Simulation summary

fcc Ir symmetric tilt Σ5 (210)/[001] GB with B solute (Γ = 1/0.83 atoms/nm²) was studied in DFT-PBEsol (remark: only its sign in r2SCAN was checked against measurements; the fracture surfaces are metastable), where its ΔW_sep per solute atom (Rice-Wang), solute at the most stable site of either fracture surface, negative for embrittlement equals -0.15 eV. GaAs (F-43m) with Mg on 3.12% of the Ga sites (6.9×10²⁰ cm⁻³) (periodic array of neutral dopants, at the undoped r2SCAN lattice, no spin-orbit coupling) was studied in LAK on r2SCAN geometries (remark: the same calculation in HSE06 missed its lab check), where its rigid-band blue shift of the absorption edge of the undoped host at the same hole density equals 0.415 eV, its optical effective mass of the undoped host at the same hole concentration in the rigid-band approximation equals 0.426 m_e and its unscreened Drude plasma frequency of the pure host with equivalent rigid-band hole doping equals 1.49 eV. Within r2SCAN+rVV10, a surface Ti atom (bonded to H and 8 Si, and to C and Ga of the adsorbate; 0.1 Å above the adsorbate-free surface's top heavy atom) beside intact adsorbed GaMe3 on pristine (001) facet of C54-type TiSi₂ (0.64 nm⁻² coverage) (remark: the thin slab distorts; the surface is metastable, as it has a lower form; at best metastable, as a reacted form is lower) is found to have a d_Ti-H of 2.11 Å, a shortest Ti–Si bond length of 2.62 Å, a length of the longest titanium–silicon bond of 2.87 Å, a surface–adsorbate Ti–C bond length of 2.62 Å and a surface–adsorbate Ti–Ga bond length of 3.10 Å. the gas-phase reaction TiCp2Et2 → TiCp2Et + Et was studied in PBE0-D3(BJ), where its initial-state Ti-C bond length for the ligand that is lost equals 2.168 Å, its Wiberg-Mayer bond order to the leaving group (total) equals 0.78, its relaxed force constant of the bond that breaks equals 141 N/m, its Bader fragment charge of the leaving ligand before dissociation equals -0.46 e and its electronic dissociation energy to unrelaxed fragments equals 230 kJ/mol. Within rev-vdW-DF2, Ni(tmeda)Cl2 adsorbed on Al/Ni-terminated NiAl(110) (tmeda: tetramethylethylenediamine) is found to have a shortest adsorbate-to-substrate Cl–Al bond distance of 2.34 Å, a shortest adsorbate-to-substrate Cl–Ni bond distance of 2.52 Å, a length of the longest Ni-N bond within the adsorbed species of 2.15 Å, an internal C-N bond length of the adsorbate of 1.48 Å, a C-C bond length of the adsorbed species of 1.51 Å and a length of the longest Ni-Cl bond within the adsorbed species of 2.32 Å. the gas-phase reaction SiH2(NEt2)2 + NH3 → SiH2(NH2)(NEt2) + HNEt2 was studied in CCSD(T)//PBE0-D3(BJ) (remark: not checked against measurements), where its ΔrH(298 K) equals 3.0 kJ/mol. Within r2SCAN-D4//ωB97X-D3(BJ), Br⁻ formation from gaseous AlClBr by electron-induced ion-pair dissociation, leaving AlCl⁺ (remark: not checked against measurements) is found to have a 0 K thermochemical threshold energy of 8.34 eV. Within r2SCAN+rVV10 on rev-vdW-DF2 geometries, an ordered monolayer of the thiol C4H10S (R-SH → RS* + ½ H2, R = butyl) on clean Ni(111) single-crystal surface (5.5 molecules/nm², 2 per cell) (remark: not checked against measurements) is found to have a grafting energy per molecule from the vapour onto the ungrafted surface (favourable when negative) of -2.07 eV and a Φ_bare of 5.02 eV. the reaction CH3CHCH2* → CH2CHCH2* + H* on Co/Si-terminated CoSi2(110) was studied in r2SCAN+rVV10//rev-vdW-DF2 (remark: the same calculation in rev-vdW-DF2 missed its lab check), where its Ea from the adsorbed reactant equals 0.77 eV and its ETS − E(gas-phase reactant) equals -0.76 eV. Within rev-vdW-DF2, an ordered monolayer of the carboxylic acid C7H6O2 (R-COOH → RCOO* + ½ H2, R = phenyl) on clean Mo(110) single-crystal surface (3.58 molecules/nm², 1 per cell) (remark: this kind of calculation missed its lab check; a carboxylate has bent over, and binds through its carbon too) is found to have a SAM thickness (uncoated surface's top atom to molecules' top atom, H atoms excluded) of 5.3 Å. Interstitial As in FeSi-type ruthenium monosilicide (P2₁3, no. 198) was studied in r2SCAN with HSE06 band edges (remark: a lower state may be missing; this method missed its lab check), where its lowest stable charge state q equals 0.00 e. Within r2SCAN + a Boltzmann size-effect model, Zr3Al (Pm-3m) ((110) top surface, current in that plane and perpendicular to [001], single crystal with fully diffuse surfaces) (remark: not checked against measurements; its bulk resistivity comes from a calculation that missed its lab check) is found to have a ρ(295 K) of a square wire, w = h = 5 nm of 60.8 μΩ·cm, a ρ(295 K) of a square wire, w = h = 10 nm of 48.2 μΩ·cm and a ρ(295 K) of a square wire, w = h = 20 nm of 41.8 μΩ·cm.